Simulation summary

formula; space group; system; theory; remark; calculated VBM–CBM gap [eV]; experiment
(0001)-oriented Ba3RuN3 surface; P63/m, hexagonal; 8.2 Å thick film; r2SCAN meta-GGA; -; 0.0; -
Pt4Cu; I4/m; -; MS-B86bl; -; 0.0; -
(010)-oriented ZrTaC2 surface; Pmmn, orthorhombic; 9.1 Å thick film; HSE06 hybrid DFT; -; 0.0; -
HfTaSnSe6; Cm, monoclinic; -; HSE06+D3(BJ); -; 0.0; -
BaMgCu; P4/nmm; -; r2SCAN meta-GGA; -; 0.0; -
(100)-oriented Sc2SnO2 surface; I4/mmm, tetragonal; 3.6 Å thick film; DFT (PBEsol); -; 0.0; -
(100)-oriented BaCu2GaS4 surface; I-42m, tetragonal; 6.3 Å thick film; HSE06 hybrid DFT; -; 0.0; -
Ti2NbAl3; Cmmm, orthorhombic; -; HSE06 hybrid DFT; -; 0.0; -
ilmenite NiTiO3; R-3; (11-20) surface, 5.0 Å film; HSE06 hybrid DFT; not the ground state; 3.5; -
(100)-oriented Pd2CuIn surface; I4/mmm, tetragonal; 8.1 Å thick film; HSE06 hybrid DFT; -; 0.0; -
(010)-oriented yttrium(III) sulfide surface; Pnma, orthorhombic; 7.7 Å thick film; HSE06 hybrid DFT; -; 3.0; bulk Y2S3 (monoclinic, P21/m): band gap 2.58 eV
Ir3S2; R32, rhombohedral; -; HSE06 hybrid DFT; -; 0.0; -
(11-20)-oriented Hf4SbAsP2 surface; P-6m2, hexagonal; 3.7 Å thick film; r2SCAN meta-GGA; -; 0.0; -
iron chromium sulfide; C2/m, monoclinic; -; HSE06 hybrid DFT; -; 0.0; -
(101)-oriented FeZn surface; P4/mmm, tetragonal; 10.5 Å thick film; HISS; -; 0.0; -
(110)-oriented ScHfP2 surface; I41/amd, tetragonal; 3.7 Å thick film; r2SCAN meta-GGA; -; 0.0; -
VW2Cr3; P4/mmm, tetragonal; -; HSE06 hybrid DFT; -; 0.0; -
(100)-oriented Ta2SnSe4 surface; Imm2, orthorhombic; 3.4 Å thick film; r2SCAN meta-GGA; -; 0.0; -
cesium auride oxide; P63/mmc, hexagonal; -; evGW@r2SCAN; -; 2.6; -
(010)-oriented Ga2AlBAs4 surface; Cm, monoclinic; 5.7 Å thick film; HISS; -; 0.8; -
(110)-oriented Mo4Rh5Zn surface; P4/mmm, tetragonal; 5.8 Å thick film; HSE06 hybrid DFT; -; 0.0; -
(11-20)-oriented Ge3Si2C surface; P3m1, trigonal; 9.3 Å thick film; DFT (PBEsol); doubtful: the gap is so narrow that the bands may be crossed or inverted; 0.0; -
(10-10)-oriented Mg3ZnAl3Ge2 surface; P-62m, hexagonal; 17.5 Å thick film; DFT (PBEsol); -; 0.0; -
Hf8Ni4AsP3; Cm, monoclinic; -; HISS; -; 0.0; -